Calculated properties

Q: What does GLLB-SC give for GeSi2O6 in C222 (+1.6% strain applied along the [001] axis)?
A: The calculated VBM–CBM gap is 7.66 eV.